Calculated properties

r²SCAN run on Sc₈PTe₃Se₃ (R3̄m, no. 166) finished: avg. Bader vol. (Sc) = 14.0 Å^3, avg. Bader vol. (P) = 28.2 Å^3, avg. Bader vol. (Te) = 39.3 Å^3, avg. Bader vol. (Se) = 31.8 Å^3
r²SCAN run on MgZrRh₂ (P4/mmm, no. 123) finished: avg. Bader vol. (Mg) = 5.5 Å^3, avg. Bader vol. (Zr) = 12.7 Å^3, avg. Bader vol. (Rh) = 23.6 Å^3
r²SCAN run on VPd₁₂Cu₃ (P4/mmm, no. 123) finished: avg. Bader vol. (V) = 9.8 Å^3, avg. Bader vol. (Pd) = 15.3 Å^3, avg. Bader vol. (Cu) = 11.2 Å^3
r²SCAN run on Cu₅Au₆In (P2/m, no. 10) finished: avg. Bader vol. (Cu) = 11.3 Å^3, avg. Bader vol. (Au) = 18.8 Å^3, avg. Bader vol. (In) = 14.5 Å^3
r²SCAN run on ordered Zr₂.₅Ti₀.₅Pd₂ (P4/mmm, no. 123) finished: avg. Bader vol. (Zr) = 16.5 Å^3, avg. Bader vol. (Ti) = 16.1 Å^3, avg. Bader vol. (Pd) = 22.5 Å^3
r2SCAN+rVV10 run on BaBiSb (P21/m) finished: avg. Bader vol. (Ba) = 28.7 Å^3, avg. Bader vol. (Bi) = 40.8 Å^3, avg. Bader vol. (Sb) = 39.4 Å^3
r²SCAN run on CrRu6Al5 (Cmmm) finished: avg. Bader vol. (Cr) = 9.4 Å^3, avg. Bader vol. (Ru) = 20.6 Å^3, avg. Bader vol. (Al) = 4.9 Å^3
r2SCAN+rVV10 run on CaAgScTe₃ (C2/m, no. 12) finished: avg. Bader vol. (Ag) = 22.5 Å^3, avg. Bader vol. (Ca) = 15.2 Å^3, avg. Bader vol. (Sc) = 12.1 Å^3, avg. Bader vol. (Te) = 39.8 Å^3